Computed values

compound; symmetry; system; functional; remark; surface energy γ [J m-2]
(110)-oriented D1a Ni4W surface; -; 8.0 Å thick film; DFT-PBE; doubtful: it includes the strain energy of another functional's geometry; 2.66
(010)-oriented ordered Ga0.6Al0.4P surface; No. 8; 5.7 Å thick film; DFT (LDA); -; 1.10
Cs2S3; Cmc21; (100) surface, 7.6 Å film; DFT-PBE; doubtful: it includes the strain energy of another functional's geometry; 0.18
(001)-oriented intermetallic MoPt2 surface; No. 71; 16.5 Å thick film; MEAM (force field); -; 2.65